DFT results

| Crystal | Case | Functional | Peak restoring force F<sub>max</sub> on OH [eV/Å] | Δz of OH at F<sub>max</sub> [Å] | OH desorption angle, measured from the normal as it comes clear [°] | E<sub>∥</sub> of OH as it clears the surface [eV] | Rotation-vibration kinetic energy of the OH fragment as it breaks free of the surface [eV] | E<sub>k</sub>(slab) when the OH gets clear of the surface [eV] |
|---|---|---|---|---|---|---|---|---|
| Si0.5Ge0.5(100)-(2×1), with one H on each dimer atom, then modified (added O: 19.6 per nm²) | recoil ejection of OH from the surface, kick along the outward normal to the group OH as a whole, which has 1 O-Si bond to the surface and whose O lies 1.43 Å below the highest atom, 1.22 nm² cell at 0 K, one trajectory after a recoil of 7.25 eV | r2SCAN molecular dynamics | 4.71 | 0.62 | 34 | 0.21 | 0.02 | 0.43 |